ordered Mg$_{0.4}$Cd$_{0.6}$S$_{0.6}$Se$_{0.4}$ (Imm2), (100)-oriented surface, thickness t = 8.3 Å
functional: SG4
E$_{vac}$ − E$_{CBM}$: 3.9 eV

monoclinic WO$_{3}$ (P2$_{1}$/c)
functional: DFT (r2SCAN)
calculated widest gap in the density of states around E$_{F}$: 2.212 eV
calculated occupied-unoccupied gap: 2.212 eV
observed: band gap = 2.7 eV (n-type)

Y$_{3}$Au$_{4}$Ga$_{2}$ (C2/m), (110)-oriented surface, thickness t = 8.2 Å
functional: r2SCAN+SOC
DOS within ~0.2 eV of E$_{F}$: 0.582 states/eV per atom

ScCuZrSe$_{4}$ (Imma)
functional: WC
calculated occupied-unoccupied gap: 0.000 eV

Nb5Cr4Fe (P4/mmm), (101) surface, 9.0 Å film
functional: DFT (r2SCAN)
average nearest-neighbour interatomic distance: 2.627 Å
height difference between the highest and lowest nuclei in the film: 8.602 Å
minimum nearest-neighbour distance: 2.510 Å

PtNiCu$_{6}$ (C2/m), (010)-oriented surface, thickness t = 3.6 Å
functional: DFT (PBEsol)
surface formation energy: 2.0 J/m2

ordered CaAgAl$_{0.5}$Ga$_{2.5}$ (Amm2)
functional: PET-MAD-S 1.6 (machine-learned potential)
volume per atom: 20 Å³ per atom

ScVFe2 (P4/mmm)
functional: PBEsol+SOC
DOS within ~0.2 eV of E$_{F}$: 0.633 states/eV per atom

ordered Hf$_{0.5}$Zr$_{0.5}$Cr$_{2}$ (F$\bar{4}$3m), Sc at the Hf position, 1/4 substitution
functional: hybrid DFT (HSE06)
DOS within ~0.4 eV of E$_{F}$: 0.553 states/eV per atom

ZrRuFeSn (F$\bar{4}$3m), (110)-oriented surface, thickness t = 6.7 Å
functional: r2SCAN+rVV10
remark: doubtful
magnetic moment: 0.5 μB/atom

MnAg$_{3}$Se$_{4}$ (I$\bar{4}$2m), (100)-oriented surface, thickness t = 14.6 Å
functional: DFT (r2SCAN)
magnetic moment: 0.3 μB/atom

V$_{2}$WSi$_{5}$Ge (C2)
functional: DFT (r2SCAN)
ρ: 7.015 g/cc
average nearest-neighbour interatomic distance: 2.474 Å
unit-cell edge length a: 4.624 Å
b-axis lattice constant: 7.981 Å
length of lattice vector c: 6.398 Å
conventional unit cell angle β: 90.06 deg